{"formula": "tetragonal SrTiO3(001) (SrO termination), clean at the outset, carrying 7.4 adsorbed HF per nm²", "case": "1.21 nm^2 surface supercell", "xc": "r2SCAN+rVV10", "remark": "a rebuilt layer, which a real surface needn't reach", "average Bader charge, before surface modification, on surface Sr atoms that receive 2 added F [e]": 1.61, "final-state mean Bader charge of surface strontium bonded to 2 added F [e]": 1.66, "d_bb(Sr–O), mean over intact back bonds, before modification, surface Sr bonded to 2 added F [Å]": 2.672, "mean interatomic distance along intact Sr–O back bonds in the modified surface, for surface Sr binding 2 added F [Å]": 2.737}